Calculations on an O atom (bonded to 2 In, 1 Ga and 1 Zn; 3.50 Å from the defect) at an O vacancy (charge +2; the missing O was bonded to 3 In and 1 Zn; nearest metals In at 1.8 Å, Zn at 2.2 Å, In at 2.4 Å, In at 2.6 Å and Zn at 3.3 Å) in amorphous InGaZnO4 (cooled at 270 K/ps) with LAK on r²SCAN geometries (remark: such values missed their lab check; a learned potential made the glass; includes a lasting rearrangement of the glass) yield a ¹⁷O quadrupolar coupling constant C_Q of 3.67 MHz.
With r2SCAN, we obtain for an O atom (bonded to 3 Ga; 2.48 Å from the defect) at interstitial H (charge -1; as H on metal; nearest metals Ga at 1.5 Å, Ga at 2.7 Å, In at 2.8 Å, Ga at 3.0 Å and Ga at 3.0 Å) in amorphous In-Ga-Zn oxide (In:Ga:Zn = 1:2:1) (remark: such values missed their lab check; a learned potential made the glass; usually not the lowest form at this charge; includes a lasting rearrangement of the glass) a ¹⁷O quadrupolar coupling constant C_Q of 6.57 MHz and a η_Q of 0.30.
With r2SCAN, we obtain for an O atom (bonded to 3 In and 1 Zn; 2.76 Å from the defect) at interstitial H (charge +1; as a hydroxyl; nearest metals In at 2.5 Å, In at 2.6 Å, In at 2.9 Å, In at 3.2 Å and Zn at 3.2 Å) in amorphous oxide of In and Zn in the atomic ratio 1:1 (remark: such values missed their lab check; a learned potential made the glass; includes a lasting rearrangement of the glass) a ¹⁷O quadrupolar coupling constant C_Q of 1.58 MHz and a η_Q of 0.57.
With r2SCAN, we obtain for an O atom (bonded to 2 In and 2 Zn; 3.88 Å from the defect) at interstitial H (charge -1; as a hydroxyl; nearest metals Zn at 2.2 Å, Zn at 2.3 Å, In at 2.5 Å, In at 2.6 Å and In at 2.6 Å) in amorphous oxide of In and Zn in the atomic ratio 1:3 (remark: such values missed their lab check; a learned potential made the glass; it may ionize in a larger cell; metals trap two of the electrons, and in HSE06 such forms are almost never as stable as charge +1; includes a lasting rearrangement of the glass) a ¹⁷O quadrupolar coupling constant C_Q of 1.87 MHz and a η_Q of 0.46.
With r2SCAN, we obtain for an O atom (bonded to 3 Ga; 2.50 Å from the defect) at an O vacancy holding two H (charge 0; as two H on metals; the missing O was bonded to 1 In and 2 Ga; nearest metals Ga at 1.8 Å, In at 2.1 Å, Ga at 2.9 Å, Ga at 3.0 Å and Ga at 3.3 Å) in amorphous In-Ga oxide (In:Ga = 1:1) (remark: such values missed their lab check; a learned potential made the glass; includes a lasting rearrangement of the glass) a ¹⁷O quadrupolar coupling constant C_Q of 4.70 MHz and a η_Q of 0.46.
With HSE06 on r²SCAN geometries, we obtain for an O atom (bonded to 1 In and 2 Ga; 2.14 Å from the defect) at an O vacancy (charge +2; the missing O was bonded to 3 Ga; nearest metals Ga at 2.0 Å, Ga at 2.1 Å, Ga at 2.5 Å, In at 3.0 Å and Ga at 3.3 Å) in amorphous oxide of In and Ga in the atomic ratio 1:5 (remark: such values missed their lab check; a learned potential made the glass) a ¹⁷O quadrupolar coupling constant C_Q of 6.02 MHz.
Calculations on an O atom (bonded to 4 In; 2.86 Å from the defect) at an O vacancy holding two H (charge 0; as two H on metals; the missing O was bonded to 2 In and 2 Zn; nearest metals Zn at 1.8 Å, In at 2.2 Å, In at 2.4 Å, Zn at 3.0 Å and Ga at 3.4 Å) in amorphous phase of In-Ga-Zn-O with 1:1:2 cation stoichiometry with r2SCAN (remark: such values missed their lab check; a learned potential made the glass; the sign means little, as η is near 1) yield a ¹⁷O quadrupolar coupling constant C_Q of -1.10 MHz and a η_Q of 0.91.
With r2SCAN, we obtain for an O atom (bonded to 3 In; 3.03 Å from the defect) at an O vacancy holding one H (charge -1; as H on metal; the missing O was bonded to 3 In and 1 Zn; nearest metals In at 1.7 Å, In at 2.0 Å, In at 2.3 Å, In at 3.5 Å and In at 3.9 Å) in amorphous phase of In-Ga-Zn-O with 10:1:1 cation stoichiometry (remark: such values missed their lab check; a learned potential made the glass; it may ionize in a larger cell; metals trap two of the electrons, and in HSE06 such forms are almost never as stable as charge +1) a ¹⁷O quadrupolar coupling constant C_Q of 2.80 MHz and a η_Q of 0.35.
With LAK on r²SCAN geometries, we obtain for an O atom (bonded to 1 Ga and 3 Zn at 1.87 to 2.05 Å) in amorphous oxide of Ga and Zn in the atomic ratio 1:2 (melt-quench model no. 1, without defects) (remark: such values missed their lab check; a learned potential made the glass) a ¹⁷O quadrupolar coupling constant C_Q of -2.89 MHz.
With HSE06 on r²SCAN geometries, we obtain for an O atom (bonded to 2 Ga and 2 Zn; to 2 Ga and 1 Zn without the defect; 2.44 Å from the defect) at an O vacancy holding two H (charge 0; as two H on metals; the missing O was bonded to 2 Ga and 1 Zn; nearest metals Ga at 1.8 Å, Zn at 1.9 Å, Ga at 2.2 Å, Zn at 3.2 Å and Ga at 3.2 Å) in amorphous Ga-Zn oxide (Ga:Zn = 1:1) (remark: such values missed their lab check; a learned potential made the glass) a ¹⁷O quadrupolar coupling constant C_Q of 2.18 MHz.
With LAK on r²SCAN geometries, we obtain for an O atom (bonded to 1 In, 1 Ga and 1 Zn; 3.32 Å from the defect) at interstitial H (charge +1; as a hydroxyl; nearest metals Zn at 2.5 Å, Zn at 2.6 Å, In at 2.8 Å, Zn at 2.9 Å and Zn at 3.0 Å) in amorphous phase of In-Ga-Zn-O with 2:1:2 cation stoichiometry (remark: such values missed their lab check; a learned potential made the glass) a ¹⁷O quadrupolar coupling constant C_Q of 4.26 MHz.
Calculations on an O atom (bonded to 1 Ga and 2 Zn at 1.78 to 1.93 Å) in amorphous phase of In-Ga-Zn-O with 1:1:4 cation stoichiometry (melt-quench model no. 4, without defects) with r²SCAN with semicore states (remark: such values missed their lab check; a learned potential made the glass) yield a ¹⁷O quadrupolar coupling constant C_Q of 4.85 MHz.
With LAK on r²SCAN geometries, we obtain for an O atom (bonded to 3 Ga at 1.82 to 1.97 Å) (the lower in coupling of 2 such) in amorphous Ga-Zn oxide (Ga:Zn = 5:1) (defect-free, quenched sample 1) (remark: such values missed their lab check; a learned potential made the glass) a ¹⁷O quadrupolar coupling constant C_Q of 5.75 MHz.
With LAK on r²SCAN geometries, we obtain for an O atom (bonded to 2 Ga and 1 Zn; 3.02 Å from the defect) at an O vacancy holding one H (charge +1; as H on metal; the missing O was bonded to 3 Ga; nearest metals Ga at 1.8 Å, Ga at 2.3 Å, Ga at 2.8 Å, Ga at 3.0 Å and Ga at 3.1 Å) in amorphous phase of In-Ga-Zn-O with 1:4:1 cation stoichiometry (remark: such values missed their lab check; a learned potential made the glass) a ¹⁷O quadrupolar coupling constant C_Q of 4.79 MHz.
Calculations on an O atom (bonded to 3 In at 2.05 to 2.18 Å) in amorphous oxide of In and Ga in the atomic ratio 3:1 (melt-quench model no. 1, without defects) with HSE06 on r²SCAN geometries (remark: such values missed their lab check; a learned potential made the glass) yield a ¹⁷O quadrupolar coupling constant C_Q of 6.27 MHz.
Calculations on an O atom (bonded to 4 In; 3.99 Å from the defect) at an O vacancy (charge 0; the missing O was bonded to 2 In and 1 Ga; nearest metals In at 1.5 Å, In at 1.6 Å, Ga at 2.9 Å, Ga at 3.1 Å and In at 3.4 Å) in amorphous In-Ga-Zn oxide (In:Ga:Zn = 3:1:2) with LAK on r²SCAN geometries (remark: such values missed their lab check; a learned potential made the glass; it may ionize in a larger cell; includes a lasting rearrangement of the glass; the sign means little, as η is near 1) yield a ¹⁷O quadrupolar coupling constant C_Q of -1.66 MHz.
With r2SCAN, we obtain for an O atom (bonded to 4 In at 2.10 to 2.27 Å) in amorphous In-Ga-Zn oxide (In:Ga:Zn = 4:1:1) (defect-free, quenched sample 2) (remark: such values missed their lab check; a learned potential made the glass) a ¹⁷O quadrupolar coupling constant C_Q of 2.48 MHz and a η_Q of 0.59.
With LAK on r²SCAN geometries, we obtain for an O atom (bonded to 3 In and 1 Ga; 3.95 Å from the defect) at interstitial H (charge -1; as a hydroxyl; nearest metals Ga at 2.4 Å, Zn at 2.6 Å, In at 2.7 Å, Ga at 2.8 Å and In at 2.9 Å) in amorphous phase of In-Ga-Zn-O with 3:2:1 cation stoichiometry (remark: such values missed their lab check; a learned potential made the glass; it may ionize in a larger cell; metals trap two of the electrons, and in HSE06 such forms are almost never as stable as charge +1) a ¹⁷O quadrupolar coupling constant C_Q of 2.36 MHz.
Calculations on an O atom (of a hydroxyl; neighbours Ga at 2.01 Å (which has 5 O), In at 2.21 Å (7 O), In at 2.46 Å (6 O); H at 0.971 Å; 0.97 Å from the defect) at interstitial H (charge -1; as a hydroxyl; nearest metals Ga at 2.7 Å, Zn at 2.7 Å, In at 2.9 Å, In at 2.9 Å and In at 3.1 Å) in amorphous phase of In-Ga-Zn-O with 2:2:1 cation stoichiometry with r2SCAN (remark: such values missed their lab check; a learned potential made the glass; metals trap two of the electrons, and in HSE06 such forms are almost never as stable as charge +1) yield a ¹⁷O quadrupolar coupling constant C_Q of -6.84 MHz and a η_Q of 0.54.
Calculations on an O atom (bonded to 1 In, 2 Ga and 1 Zn at 1.91 to 2.31 Å) in amorphous In-Ga-Zn oxide (In:Ga:Zn = 4:2:3) (defect-free, quenched sample 3) with HSE06 on r²SCAN geometries (remark: such values missed their lab check; a learned potential made the glass; the sign means little, as η is near 1) yield a ¹⁷O quadrupolar coupling constant C_Q of 2.23 MHz.
Calculations on an O atom (bonded to 3 Ga; 3.64 Å from the defect) at an O vacancy (charge +2; the missing O was bonded to 3 Ga; nearest metals Ga at 2.6 Å, Ga at 2.8 Å, Ga at 2.8 Å, Ga at 3.0 Å and Ga at 3.2 Å) in Ga2O3 in the amorphous state with r2SCAN (remark: such values missed their lab check; a learned potential made the glass) yield a ¹⁷O quadrupolar coupling constant C_Q of 4.68 MHz and a η_Q of 0.69.
With r²SCAN with semicore states, we obtain for an O atom (bonded to 1 In and 3 Zn at 1.94 to 2.19 Å) in amorphous oxide of In and Zn in the atomic ratio 1:5 (melt-quench model no. 2, without defects) (remark: such values missed their lab check; a learned potential made the glass) a ¹⁷O quadrupolar coupling constant C_Q of -3.20 MHz.
With r2SCAN, we obtain for an O atom (bonded to 2 In and 2 Ga; 2.73 Å from the defect) at interstitial H (charge -1; as H on metal; nearest metals In at 1.8 Å, In at 2.1 Å, Ga at 2.9 Å, In at 3.0 Å and Ga at 3.4 Å) in amorphous phase of In-Ga-Zn-O with 2:3:1 cation stoichiometry (remark: such values missed their lab check; a learned potential made the glass; usually not the lowest form at this charge) a ¹⁷O quadrupolar coupling constant C_Q of -2.81 MHz and a η_Q of 0.21.
Calculations on an O atom (bonded to 1 In, 2 Ga and 1 Zn; 2.84 Å from the defect) at an O vacancy holding one H (charge -1; as H on metal; the missing O was bonded to 1 Ga and 2 Zn; nearest metals Zn at 2.0 Å, Zn at 2.0 Å, Ga at 2.1 Å, In at 2.6 Å and Ga at 3.3 Å) in amorphous phase of In-Ga-Zn-O with 5:1:3 cation stoichiometry with HSE06 on r²SCAN geometries (remark: such values missed their lab check; a learned potential made the glass; metals trap two of the electrons, and in HSE06 such forms are almost never as stable as charge +1) yield a ¹⁷O quadrupolar coupling constant C_Q of 3.32 MHz.